DFT results

Compound	Symmetry	Case	Method	Remark	Result
SiTe2	I4/mcm	under 3 GPa pressure	DFT-PBEsol	-	electronic DOS in a window of about ±0.2 eV centered on the Fermi energy 0.529 states/eV per atom
Tl4MnSnF12	R-3m	-	DFT-r2SCAN	-	volume 17.4 Å³ per atom
Cr3FeCo4	I4/mmm	-	PBEsol+DMFT	-	calculated electronic band gap 0.00 eV
FrRbK2Cl4	P2/m	on the lattice of CsRbK2Cl4	HSE06+BSE	-	power reflection coefficient at 589 nm 6.971 %; refractive index at 589 nm 1.718
HfPdNiAl	F-43m	-	DFT (LDA)	-	electronic DOS in a window of about ±0.2 eV centered on the Fermi energy 0.647 states/eV per atom; avg. Fermi velocity vF 4.174 10⁵ m/s
TlVN2	Fd-3m	-	B3LYP	-	incompressibility 116 GPa
ordered Cu2Al0.5In0.5S3	Cm	-2% [001] uniaxial strain	DFT-HSE06	-	calculated electronic band gap 0.00 eV
AlBiO3	C2/m	-1% biaxial strain in the (001) plane	PET-OMat-S+D3(BJ) (machine-learned potential)	-	strain-induced change in total energy 1.072 meV per atom; average in-plane stress (tensile positive) -1.417 GPa
BaP2O4H4	Ccce	-0.5% [001] uniaxial strain	MS-B86bl	-	hole eff. mass (directional harmonic avg.) 1.551 m_e
Sn4Se3Te	-	sheet, on the lattice of Ge4Se3Te	DFT-PBEsol	doubtful: the gap is so narrow that the bands may be inverted	average electron effective mass 0.43 m_e
BaSrCa2Bi2O	I4mm	-	DSH	-	calculated minimum direct band gap 1.167 eV
TiSiSe	P4/nmm	-	PET-OMAD-S (machine-learned potential)	-	incompressibility 117 GPa